DFT results

At the transition-state theory on PBE0-D3(BJ) with Lindemann falloff level, the gas-phase reaction vtms → Si(CH2)(CH3)2 + C2H4 (vtms: vinyltrimethylsilane, SiC5H12) (remark: the same calculation in ωB97M-V missed its lab check on main-group rates) shows a log10 of the rate constant in s⁻¹ at 300 °C in 100 Pa of N$_{2}$ of -18.0. At the transition-state theory on r²SCAN+rVV10 level, the reaction Si-H + H2 → Si-H + H2 of one molecule with one Si-H bond in H$_{12}$Si$_{108}$ model of a-Si:H with 10% H (cleaving one typical 1.5 Å bond, attacked Si center with r_Si–H = 1.50 Å and r_Si–Si = 2.38/2.39/2.41 Å, leaving H coordinated by 1 Si) (remark: not checked against measurements; a learned potential made the glass; other bonds change too; may be several orders of magnitude too high; no tunnelling or back reaction) shows a log10(k/s⁻¹) at 25 °C, with the molecule already next to the bond of -26.4. At the BEEF-vdW + harmonic transition-state theory on rescaled rev-vdW-DF2 geometries and vibrations level, F diffusion into the Si-terminated C54-TiSi$_{2}$(111) surface (axes a < b < c, the most weakly bound atom of an adsorbed layer of 10.3 F atoms/nm² (7 per cell), with the others left on the surface, from its most stable site up to 2.15 Å deep to that 2.15 to 4.3 Å deep) (remark: not checked against measurements; the clean surface is partly reconstructed; the layer reconstructs the surface, and other reconstructions may be lower; the saddle leads to a state with a displaced host atom) shows a common logarithm of the first-order rate constant (s⁻¹) at 200 °C of 9.2, a common logarithm of the first-order rate constant (s⁻¹) at 300 °C of 9.8 and a common logarithm of the first-order rate constant (s⁻¹) at 400 °C of 10.3. At the transition-state theory on r²SCAN-D4//PBE0-D3(BJ) with Lindemann falloff level, the gas-phase reaction CH2CHCHCCCH2 → CH2CHCCCCH + H2 (remark: the same calculation in ωB97M-V missed its lab check on main-group rates) shows a log10 of the rate constant in s⁻¹ at 300 °C in 100 Pa of N$_{2}$ of -16.9. At the transition-state theory on ωB97M(2)//PBE0-D3(BJ) with Lindemann falloff level, the gas-phase reaction Al(CH3CH(CH2)CH3)2Br → AlH(CH3CH(CH2)CH3)Br + CH3C(CH2)CH3 (remark: the same calculation in ωB97M-V missed its lab check on main-group rates) shows a log10 of the rate constant in s⁻¹ at 300 °C in 100 Pa of N$_{2}$ of 2.1. At the r²SCAN+rVV10 + harmonic transition-state theory on rescaled rev-vdW-DF2 geometries and vibrations level, inward H diffusion at Cu(111) (the most weakly bound atom of an adsorbed layer of 15.8 H atoms/nm² (8 per cell), with the others left on the surface, from its most stable site up to 2.15 Å deep to that 2.15 to 4.3 Å deep, no tunneling) (remark: not checked against measurements; metastable, as a structure with another adatom moved lies lower; the saddle leads to a state with another adatom moved) shows a common logarithm of the first-order rate constant (s⁻¹) at 200 °C of 10.4, a common logarithm of the first-order rate constant (s⁻¹) at 300 °C of 10.8 and a common logarithm of the first-order rate constant (s⁻¹) at 400 °C of 11.2. At the rev-vdW-DF2 + harmonic transition-state theory level, inward O diffusion at Rh(100) (10.4 oxygen adatoms per square nanometer (6 per cell), all left on the surface but the most weakly bound, which moves from its best buried site no deeper than 2.15 Å to its best site 2.15 to 4.3 Å deep) (remark: not checked against measurements; the layer reconstructs the surface, and other reconstructions may be lower) shows a common logarithm of the first-order rate constant (s⁻¹) at 200 °C of -13.2, a common logarithm of the first-order rate constant (s⁻¹) at 300 °C of -8.6 and a common logarithm of the first-order rate constant (s⁻¹) at 400 °C of -5.4. According to transition-state theory on PBE0-D3(BJ) with Lindemann falloff, the gas-phase reaction SiH3OCH(CH3)2 → SiHOCH(CH3)2 + H2 (remark: the same calculation in ωB97M-V missed its lab check on main-group rates) has a log10 of the rate constant in s⁻¹ at 300 °C in 100 Pa of N$_{2}$ of -9.8. According to transition-state theory on r²SCAN-D4//PBE0-D3(BJ) with Lindemann falloff, the gas-phase reaction SiCl3OCH3 → SiHCl3 + HCHO (remark: the same calculation in ωB97M-V missed its lab check on main-group rates) has a log10 of the rate constant in s⁻¹ at 300 °C in 100 Pa of N$_{2}$ of -16.9. At the transition-state theory on PBE0-D3(BJ) with Lindemann falloff level, the gas-phase reaction Al(N(CH3)2)2(CH3O) → AlH(N(CH3)2)(CH3O) + CH3NCH2 (remark: the same calculation in ωB97M-V missed its lab check on main-group rates; the saddle lies below the separated products) shows a log10 of the rate constant in s⁻¹ at 300 °C in 100 Pa of N$_{2}$ of -2.7. According to transition-state theory on r²SCAN-D4//PBE0-D3(BJ) with Lindemann falloff, the gas-phase reaction NHCHCHNH → NHCHCN + H2 (remark: the same calculation in ωB97M-V missed its lab check on main-group rates) has a log10 of the rate constant in s⁻¹ at 300 °C in 100 Pa of N$_{2}$ of -20.8. According to transition-state theory on r²SCAN+rVV10, the reaction Ti-O + NH3 → Ti-NH2 + H-O of one molecule with one Ti-O bond in TiO$_{2}$ (amorphous) (representative scissile bond of 1.92 Å, attacked Ti center 6-fold coordinated by O, departing O 3-fold by Ti, angled 97° and 155° from that bond) (remark: not checked against measurements; a learned potential made the glass; other bonds change too; the search is unsure in glasses with a metal; the attacked bond doesn't fully break; no tunnelling or back reaction) has a log10(k/s⁻¹) at 400 °C, with the molecule already next to the bond of 10.5, a decadic logarithm of the rate in s⁻¹, normalised per bond, with the dissolved molecules in equilibrium with 1 bar of gas at 400 °C of -11.1, a log10(k/s⁻¹) at 900 °C, with the molecule already next to the bond of 11.8 and a decadic logarithm of the rate in s⁻¹, normalised per bond, with the dissolved molecules in equilibrium with 1 bar of gas at 900 °C of -4.4.